{"formula": "La₄GePTe₂", "sg": "P2/m", "case": "substitutional selenium on the phosphorus site (SeP), 1 in 4", "xc": "DFT-HSE06", "density of states within about 0.4 eV of the Fermi energy [states/eV per atom]": 0.293}
{"formula": "MoVS₄", "case": "neutral vanadium on the molybdenum site in a sheet, 36-atom cell", "xc": "DFT-PBEsol", "density of states within about 0.4 eV of the Fermi energy [states/eV per atom]": 0.561}
{"formula": "LaPtInGa₂", "sg": "P4/nmm", "case": "neutral missing platinum atom (VPt), 30-atom cell", "xc": "optB88-vdW", "density of states within about 0.4 eV of the Fermi energy [states/eV per atom]": 0.421}
{"formula": "CaAg2Zn2", "sg": "I4/mmm", "case": "neutral Zn vacancy, 25-atom cell", "xc": "DFT-HSE06", "density of states within about 0.4 eV of the Fermi energy [states/eV per atom]": 0.379}